{"formula": "ScRhAu₂", "sg": "P4/mmm", "xc": "DFT-r2SCAN", "permittivity at 633 nm (ε1)": 1.1, "permittivity at 633 nm (ε2)": 40}
{"formula": "Gd3ScO", "sg": "Pm-3m", "xc": "DFT-r2SCAN", "permittivity at 633 nm (ε1)": -4.3, "permittivity at 633 nm (ε2)": 17}
{"formula": "Y₃Mg₂RuIr₂Zn", "sg": "Amm2", "xc": "DFT-r2SCAN", "permittivity at 633 nm (ε1)": -0.65, "permittivity at 633 nm (ε2)": 25}
{"formula": "La2YCu2Al7", "sg": "R-3m", "xc": "DFT-r2SCAN", "permittivity at 633 nm (ε1)": -2.1, "permittivity at 633 nm (ε2)": 34}
{"formula": "Y₃Ag₂Zn₉", "sg": "Immm", "xc": "DFT-r2SCAN", "permittivity at 633 nm (ε1)": -10, "permittivity at 633 nm (ε2)": 18}
{"formula": "Rh2AgSn", "sg": "Fm-3m", "xc": "DFT-r2SCAN", "permittivity at 633 nm (ε1)": -5.5, "permittivity at 633 nm (ε2)": 18}
{"formula": "Sc₈Ni₂Ir", "sg": "C2/m", "xc": "DFT-r2SCAN", "permittivity at 633 nm (ε1)": 3.1, "permittivity at 633 nm (ε2)": 17}
{"formula": "MgTiRhPt", "sg": "F4̄3m", "xc": "DFT-r2SCAN", "permittivity at 633 nm (ε1)": 4.3, "permittivity at 633 nm (ε2)": 16}
{"formula": "Ba2RhC2", "sg": "P-3m1", "xc": "DFT-r2SCAN", "permittivity at 633 nm (ε1)": 7.8, "permittivity at 633 nm (ε2)": 6.7}
{"formula": "La₂Cu₃GaGe₄", "sg": "P4̄m2", "xc": "DFT-r2SCAN", "permittivity at 633 nm (ε1)": 2.3, "permittivity at 633 nm (ε2)": 24}
{"formula": "MoFe₄Ru", "sg": "F4̄3m", "xc": "DFT-r2SCAN", "permittivity at 633 nm (ε1)": -3.6, "permittivity at 633 nm (ε2)": 37}
{"formula": "YMg₆Zr", "sg": "P6̄m2", "xc": "DFT-r2SCAN", "permittivity at 633 nm (ε1)": -6.4, "permittivity at 633 nm (ε2)": 21}